Computed values

1. NbW2Mo in Immm, (010) facet, 6.7-Å-thick slab: AM05 electronic density of states near the Fermi level (within about 0.2 eV) 1.004 states/eV per atom
2. TiPd5Cu2 in I4/mmm: r²SCAN+SOC electronic density of states near the Fermi level (within about 0.2 eV) 0.305 states/eV per atom
3. CsRh2As2 in I4/mmm, (101) facet, 7.7-Å-thick slab: vdW-DF electronic density of states near the Fermi level (within about 0.2 eV) 0.742 states/eV per atom
4. Ti3Nb2Al2 in R-3m: SCAN+rVV10 electronic density of states near the Fermi level (within about 0.2 eV) 1.111 states/eV per atom
5. MnP-type RhGe, (001) facet, 9.7-Å-thick slab: DFT (r2SCAN) electronic density of states near the Fermi level (within about 0.2 eV) 0.519 states/eV per atom
6. MgHfZn in P4/nmm, (100) facet, 9.6-Å-thick slab: optB88-vdW electronic density of states near the Fermi level (within about 0.2 eV) 0.654 states/eV per atom
7. MgScGa in P6_3/mmc, (10-10) facet, 8.2-Å-thick slab: DFT-PBEsol electronic density of states near the Fermi level (within about 0.2 eV) 1.059 states/eV per atom
8. V2CSn MAX phase in P6_3/mmc, (11-20) facet, 4.6-Å-thick slab: DFT (r2SCAN) electronic density of states near the Fermi level (within about 0.2 eV) 0.816 states/eV per atom
9. NbPt6Ni2 in C2/m, (100) facet, 22.0-Å-thick slab: HSE12s electronic density of states near the Fermi level (within about 0.2 eV) 0.602 states/eV per atom
10. Zr4Mn in I4/m, (101) surface, 8.9 Å film: vdW-DF-C09 electronic density of states near the Fermi level (within about 0.2 eV) 1.111 states/eV per atom
11. Rh5Ge3, (100)-cut slab, t ≈ 14 Å, outermost Rh atoms replaced with Pt: hybrid DFT (HSE06) electronic density of states near the Fermi level (within about 0.2 eV) 0.406 states/eV per atom
12. V9Ir in C2/m, (100) facet, 6.0-Å-thick slab: DFT (r2SCAN) (remark: doubtful) electronic density of states near the Fermi level (within about 0.2 eV) 0.955 states/eV per atom, DOS spin polarization near EF -2.11 %, max. atomic spin moment ms 1.672 μ_B